First-principles data

| Crystal | Symmetry | System | Functional | Remark | Result |
|---|---|---|---|---|---|
| monoclinic MnSb2S4 | C2/m | +0.75% biaxial strain in the (001) plane | rev-vdW-DF2 | - | largest spin moment on one atom 4.199 μB; energy relative to the unstrained cell 0.629 meV/atom; mean in-plane stress, positive in tension 0.638 GPa |
| GeZrO3 | Pm-3m | on the lattice of GeTiO3 | DFT-PBE | - | mean distance to the nearest neighbour 2.102 Å; mean distance from the Zr site to its 6 nearest neighbours 1.941 Å |
| TaNi3GeSi3 | Pm | +1.5% biaxial strain in the (001) plane | DFT-PBE | - | calculated band gap 0.00 eV |
| GeSiO4 | P21 | at 4 GPa | GLLB-SC | doubtful | hole mass (harmonic mean over directions) 3.439 m_e |